1. two-atom system of uncharged Mg and Ar in free space, lowest electronic state found, relative to the separated-atom limit: scalar-relativistic Hartree-Fock (remark: not checked against measurements) interaction potential at an internuclear distance of 1.5 Å 11.77 eV, interaction potential at an internuclear distance of 1.6 Å 8.290 eV, interaction potential at an internuclear distance of 1.8 Å 4.350 eV, interaction potential at an internuclear distance of 2 Å 2.515 eV, interaction potential at an internuclear distance of 2.2 Å 1.596 eV, interaction potential at an internuclear distance of 2.4 Å 1.078 eV
2. gas-phase reaction AlH2Et → AlH + C2H6: PBE0-D3(BJ) (remark: not checked against measurements) heat of reaction at 298 K (ΔH, negative if exothermic) 106.8 kJ mol⁻¹, entropy change of the reaction at 298 K and 1 bar 111 J/(mol K)
3. quartz (silicon(IV) oxide) (space group P3_221), nearest-neighbor C_{Si}–H_{i} pair, charge -1, C1 symmetry, local vibrational mode: the 2nd highest of 6, a bend or wag of H across its bond to C: r²SCAN ¹²C→¹³C isotope shift of the harmonic frequency for the defect's C atom -2.9 cm⁻¹, ¹⁶O → ¹⁸O isotope shift of the harmonic frequency for an O atom 1.41 Å from the defect C atom -2.0 cm⁻¹
4. bare tungsten(110), reaction [C3H9O3Si]* + HfCp(NMe2)3 → NMe2* + [C3H9O3Si]Hf(C5H5)(NMe2)2* (HfCp(NMe2)3 = (cyclopentadienyl)tris(dimethylamido)hafnium) at a full inhibitor layer of trimethoxy(phenyl)silane (bound by SiPh(OMe)3 → SiC9H13O3* + ½ H2; 1.3 per nm²), surface cell area 1.48 nm², p = 10 Pa: transition-state theory on rev-vdW-DF2//r²SCAN+rVV10 (remark: not checked against measurements; with estimated vibrations) log k (base 10, k in s⁻¹) for the surface reaction from the adsorbed state at 250 °C -15.0
5. NH3 adsorbed on bare GaSb(110), coverage 0.63 per nm², intact: r²SCAN+rVV10 shortest bond from adsorbate N to surface Ga 2.12 Å, largest change in N-H bond length on adsorption 0.008 Å
6. dissociation of gaseous GeH3(NH2) into GeH3 and NH2: PBE0-D3(BJ)//ωB97X-D3(BJ) (remark: not checked against measurements) D_0 3.43 eV
7. butanal adsorbed on β-Si3N4(0001) with 6.0 F and 6.0 NH per nm², molecular adsorption, coverage 0.67 nm⁻²: r²SCAN+rVV10 surface preparation energy (distortion to the adsorption geometry) 0.05 eV, adsorbate contribution to the deformation energy 0.01 eV, ΔE_int of the deformed adsorbate and slab -0.72 eV, nonlocal dispersion contribution to the adsorption energy -0.28 eV
8. low-density non-crystalline InGaZnO4 (mass density 4.75 g/cm³), O atom (bonded to 2 In and 1 Ga; 2.99 Å from the defect) at an O vacancy (charge +2; the missing O was bonded to 1 In, 1 Ga and 1 Zn; nearest metals In at 2.4 Å, Zn at 2.5 Å, Ga at 3.0 Å, Ga at 3.4 Å and Zn at 3.8 Å): r²SCAN (remark: such values missed their lab check; a learned potential made the glass; includes a lasting rearrangement of the glass) ¹⁷O NMR quadrupolar coupling parameter C_Q 4.94 MHz, η (EFG) 0.83
9. O vacancy with 2 added H atoms near the amorphous Al2O3/bixbyite In2O3(001) interface, d_int = 5.2 Å (in a-Al2O3, from interface #1): HISS (remark: one site in one model; not checked against measurements) total binding energy with respect to 2 isolated H atoms (positive = stable), with the charge state held at 0 5.54 eV
10. a-GaZnO (Ga:Zn = 5:1), O atom (of a hydroxyl; neighbours Ga at 2.08 Å (which has 5 O), Ga at 2.10 Å (5 O), Ga at 2.14 Å (5 O); H at 0.970 Å; 0.97 Å from the defect) at interstitial H (charge +1; as a hydroxyl; nearest metals Ga at 2.5 Å, Ga at 2.5 Å, Zn at 2.5 Å, Zn at 2.5 Å and Ga at 2.6 Å): r²SCAN (remark: such values missed their lab check; a learned potential made the glass; includes a lasting rearrangement of the glass) ¹⁷O NMR quadrupolar coupling parameter C_Q -5.59 MHz, η (EFG) 0.08
11. zinc blende Al0.67Sc0.33N with Ca on 12.5% of the cation sites and compensating vacancies on 4.17% of the N sites, stress-free, one quasi-random Al26Sc16Ca6N46 cell: r²SCAN+rVV10 (remark: not checked against measurements) cell length a 4.634 Å
12. IrTe2 (space group C2), r2SCAN structure, axes b < a < c: LAK (remark: without dispersion, so weakly bound layers or chains may lie too far apart) product of bulk resistivity and electron mean free path ρ0λ (constant λ, conductivity averaged over directions) 36.2 ×10⁻¹⁶ Ω m²
13. In-Ga-Zn oxide (amorphous, 2:1:1 metal atomic ratio), In atom (bonded to 6 O; to 5 O without the defect; 3.63 Å from the defect) at an O vacancy holding one H (charge +1; as H on metal; the missing O was bonded to 1 In, 1 Ga and 1 Zn; nearest metals Ga at 1.7 Å, Zn at 2.1 Å, In at 2.1 Å, In at 3.6 Å and In at 3.8 Å): LAK on r²SCAN geometries (remark: such values missed their lab check, which had only other elements; a learned potential made the glass) quadrupole coupling constant C_Q of ¹¹⁵In 258 MHz
14. second transition state in the aqueous cleavage of the Ge-Ge bond of Ge(GeH3)(OH)2-GeH3 (a cluster model of germanium) by H2F3⁻, 3 further explicit waters, etchant at 1 mol/L, associative path; at this point: Ge-Ge breaks: B3LYP-D4/C-PCM d(Ge–Ge) for the bond to the leaving group 3.556 Å, imaginary frequency magnitude 58 cm⁻¹
15. bare Cu(100), reaction HfCl4 → HfCl3* + Cl*, 1.01 nm² cell: r²SCAN+rVV10 transition-state Bader charge of the reacting Cu atom -0.01 e, transition-state Bader charge of the reacting Hf atom 2.12 e, transition-state Bader charge of the reacting Cl atom -0.59 e
16. aqueous equilibrium [HfCl(H2O)7]³⁺ + Cl⁻ ⇌ [HfCl2(H2O)5]²⁺ + 2 H2O: DLPNO-CCSD(T)/CBS//B3LYP-D4 plus ωB97M-V/SMD solvation with no outer waters (remark: the same calculation in ωB97M-V/SMD missed its lab check; the method's mean absolute error on like measurements is 9.5 log units) binding constant expressed as log10 K at 25 °C 10.9
17. two-atom system of uncharged S and Zr in free space, lowest state found, classical two-body scattering using the repulsive portion of V(R), COM collision energy: scalar-relativistic PBE0 (remark: not checked against measurements) σm at 100 eV 3.95 Å², σm at 300 eV 2.38 Å², σm at 1000 eV 1.16 Å², σm at 3000 eV 0.555 Å²
18. gas-phase reaction PH2(NiPr2) → PH2 + NiPr2: ωB97M(2)//PBE0-D3(BJ) (remark: not checked against measurements) bond dissociation enthalpy, ΔH_298 274.3 kJ mol⁻¹
19. an isolated pair of neutral Fe and Pd atoms, lowest electronic state found, relative to the separate atoms: scalar-relativistic MP2 (remark: not checked against measurements; less sure, as one determinant describes the pair poorly) interaction potential at an internuclear distance of 1.2 Å 42.47 eV, interaction potential at an internuclear distance of 1.5 Å 9.934 eV, interaction potential at an internuclear distance of 1.6 Å 5.454 eV
20. W at the coincidence interface of Mo(110) with N-terminated TiN(111), one solute atom per 0.98 nm², matched at 14:13 surface cells, rotated by 0.8°, TiN strained by 0.2% and -2.7%: r²SCAN (remark: this method missed its lab check; an idealized interface, with no sites tried inside the TiN; the fracture surfaces are metastable) Rice-Wang change in cleavage work per impurity atom (negative when embrittling), impurity left on the TiN side of the cleaved interface -0.63 eV, ΔW_sep (solute on the TiN fracture surface) -0.10 J/m²
21. atomic Cl adsorbed on Si-terminated MnP-type RhSi(011) (axes b < a < c): RPBE//rev-vdW-DF2 (remark: the same calculation in rev-vdW-DF2 missed its lab check) adsorption energy E_ads (negative = bound) -3.30 eV, E_f (vs. HCl(g), H2(g)) -1.10 eV
22. the reaction NH2* → NH* + H* on Ni/Si-terminated NiSi(010) (axes b < a < c): harmonic transition-state theory on r²SCAN+rVV10//rev-vdW-DF2 (remark: the same calculation in rev-vdW-DF2 missed its lab check on barriers) log10 k_fwd (s⁻¹) at 200 °C 2.8, log10 k_fwd (s⁻¹) at 300 °C 4.6, log10 k_fwd (s⁻¹) at 400 °C 5.9, log10 of the site-normalized backward rate constant in s⁻¹ at unit coverages, 300 °C 0.0
23. clean Si0.75Ge0.25(001)-2×1, band of the Si-H stretch of SiH bonded to Ge and two Si (one mode per cell) at the reacting site after the step GeH4(g) → GeH3* + H* (at the two atoms of one dimer (bare Si and bare Si)), supercell cross-section 2.4 nm²: r²SCAN+rVV10 (remark: not checked against measurements; this method's intensities are noisy on Si and Ge, and weak ones by twofold or more; the product may have lower forms) integrated IR absorption intensity per cell, polarised along the surface normal 15 km/mol
24. rutile TiO2 with 2 Al for Ti and 1 O vacancy in 8 formula units, lowest arrangement found, (110) film clamped to the lattice of SnO2, space group P1, the ideal rutile cell's axes a ≤ b: r²SCAN+rVV10 (remark: this method missed its lab check; the cell is polar, so this may be a frozen ferroelectric's response; r2SCAN+rVV10 missed a lab check of how strain shifts anatase's soft mode; undoped rutile TiO2 comes out much too soft) soft TO mode frequency for E ∥ a 95 cm⁻¹, soft-mode frequency along the b axis 95 cm⁻¹, frequency of the soft mode polarized along c 80 cm⁻¹, relative contribution of the soft mode to the lattice dielectric constant along a 0.37, ratio of the soft-mode dielectric strength to the ionic permittivity along b 0.24, soft-mode fraction of the ionic dielectric constant along c 0.37
25. two-atom system of uncharged Y and Pd in free space, collision: head-on, energy: CM frame, electronic state: lowest found: scalar-relativistic PBE0 (remark: not checked against measurements) distance of closest approach r0 at E = 1 eV 1.789 Å, distance of closest approach r0 at E = 3 eV 1.715 Å, distance of closest approach r0 at E = 10 eV 1.567 Å, distance of closest approach r0 at E = 30 eV 1.375 Å, distance of closest approach r0 at E = 100 eV 1.131 Å, distance of closest approach r0 at E = 300 eV 0.910 Å
26. gaseous tris(acetylacetonato)cobalt (Co(acac)3), Co atom (bonded to 6 O), molecule in vacuo: r²SCAN ΔSCF on r²SCAN+rVV10 geometries (remark: its calibration, in a metal, may not carry over; functionals disagree widely; less sure for a transition metal in a compound) EB(Co 2p3/2) (E_vac = 0, calibrated to one experimental line) 786.63 eV
27. Ruddlesden-Popper-type Sr4Ti3O10 with zirconium substituting for 1 of the titanium atoms in 2 formula units, stress-free, space group C2/m, the ideal Ruddlesden-Popper cell's axes a ≤ b, single domain at 0 K and fixed strain: GGA-PBEsol (remark: the same calculation in r2SCAN+rVV10 missed its lab check) differential permittivity along b averaged over fields from −1 to +1 MV/cm 140, induced dipole moment per unit volume along b in a 1 MV/cm field 12.30 μC/cm², b-axis energy storage density (ESD) at 1 MV/cm 4.79 J/cm³
28. free-standing h-BN monolayer with one hexagonal ring removed and its 6 rim atoms each terminated with one H, plus one Ga adatom: rev-vdW-DF2 on r²SCAN+rVV10 geometries (remark: not checked against measurements) Eb for penetration through the sheet, from the landing site 0.84 eV, penetration barrier through the sheet from the most stable site 1.04 eV
29. the gas-phase dissociative ionization e⁻ + WSCl → WS + Cl⁺ + 2 e⁻: PBE0-D3(BJ)//ωB97X-D3(BJ) (remark: not checked against measurements; a ground state's spin is unsure) thermochemical reaction threshold ΔE(0 K) 17.90 eV
30. cymene adsorbed on Ru(10-15), cymene: p-cymene: rev-vdW-DF2 shortest C–Ru bond length between adsorbate and surface 2.16 Å, shortest H–Ru bond length between adsorbate and surface 1.97 Å, largest C-C bond length inside the adsorbate 1.53 Å
31. boron-doped wurtzite GaN (4.17% of cation sites), (0001)-oriented film at +2% biaxial strain, single Ga46B2N48 special quasirandom structure: LDA (remark: not checked against measurements) longitudinal sound velocity v33^D 8.01 km s⁻¹
32. an isolated pair of neutral P and Pt atoms, lowest electronic state found, classical scattering by the repulsive part of the potential, P striking Pt at rest, by laboratory energy: scalar-relativistic r²SCAN (remark: not checked against measurements) stopping cross section due to elastic nuclear collisions at 116 eV 108 eV Å², stopping cross section due to elastic nuclear collisions at 348 eV 207 eV Å², stopping cross section due to elastic nuclear collisions at 1159 eV 370 eV Å², stopping cross section due to elastic nuclear collisions at 3476 eV 566 eV Å²